DFT results

isolated Al adatom on Al(111) with 0.25 ML of Ta substituted into the surface layer
functional: transition-state theory on PBEsol with r2SCAN+rVV10's prefactor
remark: not checked against measurements; the added element's arrangement is assumed; the prefactor is assumed, and may be tenfold off
rate per path of exchange with a surface atom (25 °C): 44000 s⁻¹
rate per path of exchange with a surface atom (100 °C): 1.5e+06 s⁻¹
rate per path of exchange with a surface atom (250 °C): 8.4e+07 s⁻¹
rate per path of exchange with a surface atom (400 °C): 7.9e+08 s⁻¹

single Mo adatom on Cu(100) with Co in a quarter of its top layer
functional: transition-state theory on PBEsol
remark: not checked against measurements; a lower route may have been missed; functionals disagree on its spin; the added element's arrangement is assumed; the prefactor is assumed, and may be tenfold off
rate per path of exchange with a surface atom (25 °C): 22000 s⁻¹
rate per path of exchange with a surface atom (100 °C): 1.1e+06 s⁻¹
rate per path of exchange with a surface atom (250 °C): 9.5e+07 s⁻¹
rate per path of exchange with a surface atom (400 °C): 1.1e+09 s⁻¹

isolated Pd adatom on Pd(100)
functional: transition-state theory on PBEsol
remark: the same calculation in r2SCAN+rVV10 missed its lab check on barriers; the prefactor is assumed, and may be tenfold off
rate per path of exchange with a surface atom (25 °C): 0.00047 s⁻¹
rate per path of exchange with a surface atom (100 °C): 0.69 s⁻¹
rate per path of exchange with a surface atom (250 °C): 2900 s⁻¹
rate per path of exchange with a surface atom (400 °C): 290000 s⁻¹

Mo_1 on Au(111)
functional: transition-state theory on r2SCAN+rVV10
remark: this method missed its lab check on barriers; the prefactor is assumed, and may be tenfold off
rate per path of exchange with a surface atom (25 °C): 5.4 s⁻¹
rate per path of exchange with a surface atom (100 °C): 1100 s⁻¹
rate per path of exchange with a surface atom (250 °C): 480000 s⁻¹
rate per path of exchange with a surface atom (400 °C): 1.4e+07 s⁻¹

a single Ir adatom on W(100)
functional: transition-state theory on r2SCAN+rVV10
remark: this method missed its lab check on barriers; the slab's magnetism may be an artefact; the prefactor is assumed, and may be tenfold off
rate per path of exchange with a surface atom (25 °C): 6.1e-15 s⁻¹
rate per path of exchange with a surface atom (100 °C): 1.3e-09 s⁻¹
rate per path of exchange with a surface atom (250 °C): 0.0015 s⁻¹
rate per path of exchange with a surface atom (400 °C): 3.5 s⁻¹

single Ru adatom on Mo(110) with Cu in a quarter of its top layer
functional: transition-state theory on PBEsol with r2SCAN+rVV10's prefactor
remark: not checked against measurements; the added element's arrangement is assumed; the prefactor is assumed, and may be tenfold off
rate per path of exchange with a surface atom (25 °C): 0.00024 s⁻¹
rate per path of exchange with a surface atom (100 °C): 0.36 s⁻¹
rate per path of exchange with a surface atom (250 °C): 1600 s⁻¹
rate per path of exchange with a surface atom (400 °C): 160000 s⁻¹

isolated Ir adatom on Ir(110)
functional: transition-state theory on PBEsol
remark: the same calculation in r2SCAN+rVV10 missed its lab check on barriers; the prefactor is assumed, and may be tenfold off
rate per path of exchange with a surface atom (25 °C): 1.2e-06 s⁻¹
rate per path of exchange with a surface atom (100 °C): 0.0049 s⁻¹
rate per path of exchange with a surface atom (250 °C): 62 s⁻¹
rate per path of exchange with a surface atom (400 °C): 12000 s⁻¹

Si_1 on Ag(111)
functional: transition-state theory on RPBE with r2SCAN+rVV10's prefactor
remark: the same calculation in r2SCAN+rVV10 missed its lab check on barriers; the prefactor is assumed, and may be tenfold off
rate per path of exchange with a surface atom (25 °C): 2e+06 s⁻¹
rate per path of exchange with a surface atom (100 °C): 3.6e+07 s⁻¹
rate per path of exchange with a surface atom (250 °C): 9.7e+08 s⁻¹
rate per path of exchange with a surface atom (400 °C): 6e+09 s⁻¹

single Ru adatom on Ta(110) with Ga in a quarter of its top layer
functional: transition-state theory on r2SCAN+rVV10
remark: not checked against measurements; the added element's arrangement is assumed; the prefactor is assumed, and may be tenfold off
rate per path of exchange with a surface atom (25 °C): 0.00067 s⁻¹
rate per path of exchange with a surface atom (100 °C): 0.97 s⁻¹
rate per path of exchange with a surface atom (250 °C): 3900 s⁻¹
rate per path of exchange with a surface atom (400 °C): 390000 s⁻¹

single Mo adatom on Ru(0001) with Sn in a quarter of its top layer
functional: transition-state theory on r2SCAN+rVV10 with PBEsol's prefactor
remark: not checked against measurements; the slab's magnetism may be an artefact; the added element's arrangement is assumed; the prefactor is assumed, and may be tenfold off
rate per path of exchange with a surface atom (25 °C): 6.5e-20 s⁻¹
rate per path of exchange with a surface atom (100 °C): 1.5e-13 s⁻¹
rate per path of exchange with a surface atom (250 °C): 2.7e-06 s⁻¹
rate per path of exchange with a surface atom (400 °C): 0.029 s⁻¹

isolated Pt adatom on Pt(100)
functional: transition-state theory on r2SCAN+rVV10
remark: this method missed its lab check on barriers; the prefactor is assumed, and may be tenfold off
rate per path of exchange with a surface atom (25 °C): 270000 s⁻¹
rate per path of exchange with a surface atom (100 °C): 6.6e+06 s⁻¹
rate per path of exchange with a surface atom (250 °C): 2.5e+08 s⁻¹
rate per path of exchange with a surface atom (400 °C): 1.9e+09 s⁻¹

isolated Co adatom on Co(0001) with 0.25 ML of Ag substituted into the surface layer
functional: transition-state theory on RPBE
remark: not checked against measurements; the added element's arrangement is assumed; the prefactor is assumed, and may be tenfold off
rate per path of exchange with a surface atom (25 °C): 5.4e-09 s⁻¹
rate per path of exchange with a surface atom (100 °C): 8.9e-05 s⁻¹
rate per path of exchange with a surface atom (250 °C): 5.8 s⁻¹
rate per path of exchange with a surface atom (400 °C): 2700 s⁻¹